First-principles data

## a parallel bilayer of H-WTe2 on GaS in AbbA BcB stacking, sites lettered from the bottom, anions in capitals, strained to a common lattice
r²SCAN+rVV10 results
remark: not checked against measurements
calculated band gap: 1.11 eV